At the DFT (PBEsol) level, a kink on the close-packed B-type step (triangular microfacet) on the (111) surface of cubic iridium (Ir) (Fm-3m, #225) (modeled as a stepped and kinked (13 15 7) surface, not reconstructed, inter-kink distance = 9.5 Å, terrace width = 7.8 Å) shows a drop in kink creation energy on geometry optimisation of 75 meV and a number of extra broken bonds per kink relative to the straight step (3.25 Å cutoff) of 1.

At the DFT (PBEsol) level, a kink in a step parallel to the [001] direction on the (110) facet of cubic wolfram (W) (Im-3m, #229) (modeled as a stepped and kinked (10 5 -1) surface, not reconstructed, inter-kink distance = 7.9 Å, terrace width = 6.7 Å) shows a drop in kink creation energy on geometry optimisation of 62 meV and a number of extra broken bonds per kink relative to the straight step (3.28 Å cutoff) of 1.

According to DFT (PBEsol), a kink on the close-packed B-type step (triangular microfacet) on the (111) surface of cubic copper (Cu) (Fm-3m, #225) (modeled as a stepped and kinked (9 11 5) surface, not reconstructed, inter-kink distance = 6.3 Å, terrace width = 7.3 Å) has a drop in kink creation energy on geometry optimisation of 23 meV and a number of extra broken bonds per kink relative to the straight step (3.03 Å cutoff) of 1.

At the DFT (PBEsol) level, a kink on the close-packed B-type step (triangular microfacet) on the (111) surface of cubic platinum (Pt) (Fm-3m, #225) (modeled as a stepped and kinked (17 19 9) surface, not reconstructed, inter-kink distance = 12.5 Å, terrace width = 8.0 Å) shows a drop in kink creation energy on geometry optimisation of 35 meV and a number of extra broken bonds per kink relative to the straight step (3.32 Å cutoff) of 1.